Computed values

crystal	symmetry	case	method	result
Sc3YLi4Te8	C2/m	-	PET-OMat-S (machine-learned potential)	minimum optical phonon frequency ω_min at the Γ point (imaginary modes negative) 50.21 1/cm
Ni6CrY	P4/mmm	-	PET-OMat-S (machine-learned potential)	minimum optical phonon frequency ω_min at the Γ point (imaginary modes negative) 99.26 1/cm
Au2Ca	P6/mmm	-	PET-OMat-S (machine-learned potential)	minimum optical phonon frequency ω_min at the Γ point (imaginary modes negative) 50.55 1/cm
PdSr2RaO5	Immm	-	PET-MAD-S 1.6 (machine-learned potential)	minimum optical phonon frequency ω_min at the Γ point (imaginary modes negative) -238.9 1/cm
CuFeCo10	Cm	-	PET-OMat-S (machine-learned potential)	minimum optical phonon frequency ω_min at the Γ point (imaginary modes negative) 113.7 1/cm
Pt3Fe8Pd	P2/m	-	DFT-PBEsol	minimum optical phonon frequency ω_min at the Γ point (imaginary modes negative) 59.94 1/cm
Rh2MnSe4	C2/m	-	SevenNet-l3i5 (machine-learned potential)	minimum optical phonon frequency ω_min at the Γ point (imaginary modes negative) 48.78 1/cm
Np	P4/nmm	+3.6% biaxial strain in the (001) plane	DFT-HSE06	minimum optical phonon frequency ω_min at the Γ point (imaginary modes negative) -27.36 1/cm
α-cristobalite GeO2	-	-	PET-OMat-S (machine-learned potential)	minimum optical phonon frequency ω_min at the Γ point (imaginary modes negative) 57.02 1/cm
Ni6Ta7	R-3m	-	DFT-PBEsol	minimum optical phonon frequency ω_min at the Γ point (imaginary modes negative) 71.99 1/cm
Sc4ZrS	C2/c	-	MACE-MPA-0 (machine-learned potential)	minimum optical phonon frequency ω_min at the Γ point (imaginary modes negative) 56.74 1/cm
HfSeH2	R3m	-	DFT-PBEsol	minimum optical phonon frequency ω_min at the Γ point (imaginary modes negative) 168.7 1/cm
Zr2TiLiO6	I4/m	-	SevenNet-0 (machine-learned potential)	minimum optical phonon frequency ω_min at the Γ point (imaginary modes negative) -287.2 1/cm
PbZn2O3	Immm	-	DFT (LDA)	minimum optical phonon frequency ω_min at the Γ point (imaginary modes negative) -114.3 1/cm
HgCd3S2Te2	R3m	-	Stillinger-Weber (force field)	minimum optical phonon frequency ω_min at the Γ point (imaginary modes negative) 36.47 1/cm
In3AlCd2Se8	R-3m	-	DFT-PBEsol	minimum optical phonon frequency ω_min at the Γ point (imaginary modes negative) 36.48 1/cm
Pb2NiCoZr2	P-4m2	-	MACE-MPA-0 (machine-learned potential)	minimum optical phonon frequency ω_min at the Γ point (imaginary modes negative) 80.87 1/cm
AgC5N6H3	P21/c	+2.4% uniaxial strain along [001]	DFT-PBEsol	minimum optical phonon frequency ω_min at the Γ point (imaginary modes negative) 21.82 1/cm; mean electronic dielectric constant ε∞ 3.882; n_avg (long-wavelength limit, mean over directions) 1.970
SbCr2AlO6	R3	-	DFT-PBEsol	minimum optical phonon frequency ω_min at the Γ point (imaginary modes negative) 129.2 1/cm
Sn2ZrS6	P-3m1	-	rev-vdW-DF2	minimum optical phonon frequency ω_min at the Γ point (imaginary modes negative) 22.80 1/cm
Ni2RuTiGe2	P4mm	-	DFT-HSE06	minimum optical phonon frequency ω_min at the Γ point (imaginary modes negative) 40.74 1/cm
Pd2Rh2SbAs	P4mm	-	DFT-PBEsol	minimum optical phonon frequency ω_min at the Γ point (imaginary modes negative) 58.79 1/cm
Cd3Mg3S4Se2	P3m1	-	PET-OMAD-S (machine-learned potential)	minimum optical phonon frequency ω_min at the Γ point (imaginary modes negative) 24.02 1/cm
UBa2Na2O2S4	P-1	+4.5% biaxial strain in the (001) plane	DFT-r2SCAN	minimum optical phonon frequency ω_min at the Γ point (imaginary modes negative) 75.29 1/cm; mean electronic dielectric constant ε∞ 4.523; n_avg (long-wavelength limit, mean over directions) 2.127
InCa2SbO6	R3	-	DFT-PBEsol	minimum optical phonon frequency ω_min at the Γ point (imaginary modes negative) 160.8 1/cm; mean electronic dielectric constant ε∞ 4.267; n_avg (long-wavelength limit, mean over directions) 2.066; signed birefringence (nε − nω) -0.024
ordered AlTe0.5Se0.5	P6_3mc	-	HSE06+D3	minimum optical phonon frequency ω_min at the Γ point (imaginary modes negative) 13.54 1/cm
double perovskite WCdBa2O6	-	-	DFT-PBEsol	minimum optical phonon frequency ω_min at the Γ point (imaginary modes negative) -106.0 1/cm
Al3Lu9SO2	P-3m1	-	DFT-PBEsol	minimum optical phonon frequency ω_min at the Γ point (imaginary modes negative) 35.00 1/cm
Zn2Hg4SnCdTe8	Cm	-	PET-OMat-S (machine-learned potential)	minimum optical phonon frequency ω_min at the Γ point (imaginary modes negative) 11.75 1/cm
Ga2Au2Pd3	C2/m	-	PET-OMAD-S (machine-learned potential)	minimum optical phonon frequency ω_min at the Γ point (imaginary modes negative) 69.76 1/cm
Hf2La2O7	C2/m	-	MACE-MPA-0 (machine-learned potential)	minimum optical phonon frequency ω_min at the Γ point (imaginary modes negative) 72.26 1/cm
Al5Ti4Ru	P4/mmm	-	PET-MAD-S 1.6 (machine-learned potential)	minimum optical phonon frequency ω_min at the Γ point (imaginary modes negative) 73.96 1/cm